DFT results

Calculations on GaP(111)A [F-43m] on GaAs(111)B [F-43m], coincidence cell 4 with r²SCAN+rVV10 yield a work of separation W_sep of 2.66 J/m2, a shortest interatomic distance across the interface of 2.39 Å and a potential step due to the interface dipole of -0.343 eV.
With r²SCAN+rVV10, we obtain for LaBi(100) [Fm-3m] on SrCO3(101) [Pnma] (remark: this method failed a lab check: work of separation) a work of separation W_sep of 0.460 J/m2.